Calculated properties

Ca3Al2As4 (C2/c), biaxially strained by +2.4% in the (010) plane, cell otherwise fixed
functional: PBEsol
remark: without LO-TO splitting
top optical phonon: 348 cm⁻¹